Calculations on a (11-20) slab of rhombohedral Mg4Pt2PdAg in #166 (d_slab = 4.5 Å) with r2SCAN (remark: doubtful) yield an electronic density of states near the Fermi level (within about 0.2 eV) of 0.355 states/eV per atom.